Simulation summary

optB88-vdW//rev-vdW-DF2 predicts that CF4* on Ru(0001) (remark: the same calculation in rev-vdW-DF2 missed its lab check) has an adsorption energy (negative if bound) of -0.21 eV and a formation energy (against HF(g), CH4(g) and H2(g)) of 2.25 eV.

RPBE-D3//r2SCAN+rVV10 gives Hf(NEt2)4 adsorbed on amorphous Al2O3 with 7.2 OH per nm² (molecular adsorbate, areal density 0.45 nm⁻²) (remark: not checked against measurements; one small patch, and a learned potential made the glass; the surface is metastable, as it has a lower form; at best metastable, as a reacted form is lower in r2SCAN+rVV10) an adsorption energy (negative if bound) of -1.22 eV.

optB88-vdW//rev-vdW-DF2 gives CO adsorbed on Co/Si-terminated CoSi(100) precovered with 13.7 Si per nm² (1.17 nm² cell) (remark: the same calculation in rev-vdW-DF2 missed its lab check on clean surfaces; an adsorbed state may be short-lived) an adsorption energy (negative if bound) of -0.49 eV and a change in adsorption energy from the clean surface (positive if weaker) of 1.56 eV.

RPBE//rev-vdW-DF2 predicts that atomic I adsorbed on Al-terminated θ-CuAl2(001) precovered with 10.9 Al per nm² (A = 1.46 nm²) (remark: the same calculation in rev-vdW-DF2 missed its lab check on clean surfaces) has an adsorption energy (negative if bound) of -2.52 eV and a change in adsorption energy from the clean surface (positive if weaker) of -0.14 eV.